Simulation summary

We ran PBEsol on HSE06 geometries on a Cr substitutional on Al in wurtzite AlN (P6$_{3}$mc) (charge 0, spin 3/2, about Cs symmetry, nucleus: Al with 4 N at 1.89 to 1.90 Å, 3.13 Å from the atom with the most spin) (remark: the isotropic part lacks core polarization) and found that its isotropic component of the aluminum-27 hyperfine interaction is 4.50 MHz and its axial part b of the aluminum-27 hyperfine interaction (A∥ = A$_{iso}$ + 2b) is 0.65 MHz.
When an N atom (bonded to 2 Si at 1.62 to 1.65 Å with an angle of 132°; 3.8 Å from the defect's centre; 2.6 Å into the amorphous Si3N4 from the interface) at a Si dangling bond (backed by two N and one O) with As in place of the Si (charge -2; at the interface) in a stack of SiO$_{2}$ with an underlying Si$_{3}$N$_{4}$ layer is calculated with PBEsol ΔSCF on HSE06 geometries (remark: atoms' shifts narrowly missed their lab check; one small model of the interface), the defect-induced shift in the N 1s binding energy of the same atom is -2.84 eV, the initial-state contribution to the N 1s core-level shift relative to the same atom without the defect is -2.71 eV and the final-state (screening) contribution to the N 1s binding energy shift relative to the same atom in the defect-free structure is -0.13 eV.
We ran r2SCAN on r2SCAN+rVV10 geometries on reacted CoCp(CO)2 (turned into C7H7CoNO2 (with NH2 from the slab, on Hf)) on monoclinic HfO$_{2}$(001) after amination, with bridge-bonded NH$_{2}$ at 3.8 nm⁻² and bridge-bonded OH at 3.8 nm⁻² (at a coverage of 0.95/nm²) (remark: the surface is metastable, as it has a lower form; other products may be lower) and found that its adsorbate-induced vacuum level shift relative to the adsorbate-free surface is -0.01 eV.
When vacancy-mediated migration of Hf in NiAl (Pm$\bar{3}$m) (solute Hf substituted for Ni plus an Ni vacancy as the starting pair, whose minimum-energy configuration has Hf on the Al site, rich conditions bounded by the pure elements or by vacancies forming spontaneously, ignoring competing phases) is calculated with RPBE on r2SCAN geometries (remark: the same calculation in r2SCAN missed its lab check; an upper bound; diffusion in real samples may be far faster), the Q with thermal equilibrium vacancies (Ni-rich limit) is 3.13 eV and the Q with thermal equilibrium vacancies (Al-rich limit) is 2.09 eV.
We ran ωB97X-D3(BJ) on the reactant complex of the gas-phase protolysis Ti(OH)3F + H2O → Ti(OH)4 + HF (singlet) and found that its d(Ti–F) for the bond broken by the reaction is 1.80 angstrom, its Mayer bond order of the reaction's scissile Ti–F bond is 0.86, its d(H–O) for the bond broken by the reaction is 0.97 angstrom, its Mayer bond order of the reaction's scissile H–O bond is 0.96, its titanium–oxygen distance for the bond that the reaction forms is 2.42 angstrom and its MBO(Ti–O) for the bond formed during the reaction is 0.28.
We ran r2SCAN+rVV10 on the reaction Al-O-H* + ZrCl4 → Al-O-ZrCl3* + HCl (next cycle's ligand exchange; following O-H* + AlMe3 → O-AlMe2* + CH4 and then O-AlMe2* + H2O → O-AlMe(OH)* + CH4 and then O-AlMe(OH)* + H2O → O-Al(OH)2* + CH4; the grafted Al is bonded to one O and one OH of the surface) on α-cristobalite SiO2(101) with 4.9 single silanols per nm² (1.63 nm² cell) (remark: the starting surface has a lower form) and found that its TS bond length of the new H-Cl bond is 1.36 angstrom, its TS bond length of the new Zr-O bond is 1.96 angstrom, its TS bond length of the scissile O-H bond is 1.61 angstrom and its TS bond length of the scissile Zr-Cl bond is 2.75 angstrom.
We ran PBEsol on rescaled r2SCAN geometries on an additional F atom in a-Ta$_{50}$C$_{25}$N$_{25}$ (averaged over structural models, ZPE neglected) (remark: not checked against measurements; an unconverged hop may be higher; for H in metallic glasses such barriers are mostly above the measured ones; a learned potential made the glass) and found that its permeation activation energy E$_{P}$ per atom with respect to F$_{2}$ gas is -0.75 eV.
When a W substitutional on Ga in cubic GaAs (net magnetization 2 μB (q = +1), 1 μB (q = 0)) is calculated with DD-r2SCAN (remark: the spin is unsure), the (+/0) donor level above the valence band is 0.97 eV and the (+/0) donor level below the conduction band is 0.38 eV.
We ran r2SCAN+rVV10 on the reaction Cr(CO)6 → Cr(CO)5* + CO (neutral ligand's displacement) on hydroxyl-terminated α-Al$_{2}$O$_{3}$(0001), 15.3 bridging OH per nm² (A = 1.37 nm² per surface cell) (remark: not checked against measurements) and found that its reactant adsorption energy (negative if bound) is -0.45 eV, its reaction energy from separated reactants to separated products is 0.55 eV, its product-complex energy relative to the separated reactants (products adsorbed, not yet desorbed) is 0.32 eV and its desorption energy of the gaseous product is 0.23 eV.
When a substrate-free layer, 1.1 nm thick, parallel to the (100) plane of CuAl$_{2}$ (I4/mcm) (11 atomic planes, both surfaces truncated at the Al plane 1.09 Å above the next Al plane, ordered array of 3.5 F adatoms per nm² on the upper surface, current in the [001] direction at 300 K) is calculated with r2SCAN meta-GGA (remark: not checked against measurements; partly reconstructed from the ideal cut), the ballistic conductance per unit width G/W is 12.1 G₀/nm, the ballistic electrical conductance divided by cross-section area is 0.853 ×10¹⁵ S/m², the bulk-normalized ballistic conductance per area is 0.765, the σ/σ$_{bulk}$ in the constant relaxation time approximation with τ = τ$_{bulk}$ is 0.595 and the ballistic conductance relative to the clean film along the same crystal direction is 0.910.
When Co_i in a-C:H with 36 at.% H (ensemble mean over amorphous models, lowest-energy site in each) is calculated with HSE06 on r2SCAN geometries (remark: not checked against measurements; the glass is a bond-switching model; an electronic state is unsure; charge or spin leaves the guest in some cells), the (0/−) acceptor level above the valence band is 2.51 eV.
When a Pt substitutional on Si in 3C-SiC (F$\bar{4}$3m) (3C polytype, charge 0, spin 1, about Cs symmetry, nucleus: C with 4 Si at 1.88 to 1.89 Å, 4.78 Å from the atom with the most spin, mean of 4 alike) is calculated with HSE06 hybrid DFT (remark: the ground state is unsure), the isotropic ¹³C hyperfine coupling constant is 10.0 MHz, the dipolar ¹³C hyperfine coupling constant T (A∥ = a$_{iso}$ + 2T) is 1.47 MHz, the integrated spin magnetization in the atom's Voronoi volume is 0.028 electrons, the site-projected net spin of s character (PAW sphere) is 0.003 electrons and the site-projected net spin of p character (PAW sphere) is 0.015 electrons.
When the etch step (*Ge)(*GeH)2GeH + N2O(g) → (*Ge)(*GeH)GeH-O-*GeH + N2(g) (N2O inserting O into the Ge-Ge chain bond) on H/Ge(110) at a coverage of one H on every top-layer Ge atom (simulation cell of 1.36 nm²) is calculated with r2SCAN+rVV10, the new Ge-O bond length in the product, shorter of two is 1.78 angstrom and the length of the new Ge-O bond in the product, longer of two is 1.78 angstrom.
We ran DFT (PBEsol) on the band of the rock of PH2 bonded to Ge (one mode per cell) at the reacting site after the step PH3(g) → PH2* + H* (at two bonded surface atoms (bare Ge and bare Ge)) on H/Si(110) (H-capped everywhere but the reacting site) (in-plane cell area of 1.3 nm²) (remark: not checked against measurements; the product may have lower forms; rough, from few k-points) and found that its infrared band strength per cell, summed over the two in-plane axes is 68 km/mol.
We ran harmonic transition-state theory on optB88-vdW//rev-vdW-DF2 on the reaction Ir(MeCp)(chd)* + O* → Ir(MeCp)* + cyclo[CH(O)CHCH2CH2CHCH]* on Ir(211) (chd: 1,3-cyclohexadiene) (remark: the same calculation in rev-vdW-DF2 missed its lab check on barriers; an adsorbate's ring lies on the surface, and has nearly left its metal; a much lower path may exist; only an estimate, as no saddle converged) and found that its log10 of the forward rate constant in s⁻¹ at 200 °C, per site at unit coverages is -16.3, its log10 of the forward rate constant in s⁻¹ at 300 °C, per site at unit coverages is -11.1 and its log10 of the forward rate constant in s⁻¹ at 400 °C, per site at unit coverages is -7.5.
When a Ga atom (neighbours O at 1.83, 1.84, 1.87 and 1.89 Å; nearest metal Zn at 3.08 Å; 1.97 Å from the defect) at an O vacancy (charge +2; the missing O was bonded to 1 Ga and 2 Zn; nearest metals Zn at 2.0 Å, Ga at 2.0 Å, Zn at 2.2 Å, Ga at 3.2 Å and Zn at 3.2 Å) in amorphous Ga-Zn mixed oxide with a molar Ga-to-Zn ratio of 1:2 is calculated with r2SCAN ΔSCF (remark: not checked against measurements; a learned potential made the glass; includes a lasting rearrangement of the glass; without the cell's charged background, about 0.2 eV higher per unit of positive charge), the Ga 2p core-level binding energy shift relative to the Ga average in the defect-free film is 0.28 eV.